Computed values

compound  symmetry  case  functional  remark  Q at fixed vacancy concentration [eV]
NiSi  Pnma  vacancy-mediated cobalt diffusion, on Si's site, paired with a vacancy of Si, axes b < a < c  RPBE on r2SCAN geometries  the same calculation in r2SCAN missed its lab check; an upper bound  0.96
HfN  Fm3̄m  vacancy-mediated aluminum diffusion, on Hf's site, paired with a vacancy of Hf  PBEsol on r2SCAN geometries  the same calculation in r2SCAN missed its lab check  4.21
TiN  Fm-3m  Fe migration by the vacancy mechanism, on Ti's site, paired with a vacancy of Ti  optB86b-vdW on r2SCAN geometries  the same calculation in r2SCAN missed its lab check  3.04
AlRu  Pm3̄m  vacancy-mediated titanium diffusion, on Al's site, paired with a vacancy of Al  r2SCAN  this method missed its lab check; the vacancy wasn't relaxed in its final electronic state  3.53